DFT results

PtCuAl₃ in P3m1, No. 156, Ni substituting for Cu, 1 out of 6 by r2SCAN → average DOS within approximately ±0.4 eV of the Fermi level 0.181 states/eV per atom
Sn₄S₅Te₂Se in Cm, No. 8 by PBE+D3(BJ) → average DOS within approximately ±0.4 eV of the Fermi level 0.154 states/eV per atom
CoNi₃Si₈ in Pmmm, No. 47 by r2SCAN → average DOS within approximately ±0.4 eV of the Fermi level 0.156 states/eV per atom
MgRuSn₄ in I4/mcm, No. 140, neutral Ru antisite on the Mg site, 24-site supercell by r2SCAN → average DOS within approximately ±0.4 eV of the Fermi level 0.292 states/eV per atom
Pd3Ni3GeSi2 in P-6 by PBEsol → average DOS within approximately ±0.4 eV of the Fermi level 0.255 states/eV per atom
NbWSSe₃ in Pmm2, No. 25, Sb substituting for Nb (next to 4 S and 2 Se), 1 out of 4 by r2SCAN+rVV10 (remark: doubtful: the cells may differ in a second way, such as a distortion that only some of them made, so their differences needn't come from the stated change) → average DOS within approximately ±0.4 eV of the Fermi level 0.347 states/eV per atom
TaNbN₂ in Pmma, No. 51, neutral Nb monovacancy, 32-site supercell by PBEsol → average DOS within approximately ±0.4 eV of the Fermi level 0.240 states/eV per atom
La₂Al₂I in P6₃/mmc, No. 194 by r2SCAN → average DOS within approximately ±0.4 eV of the Fermi level 0.419 states/eV per atom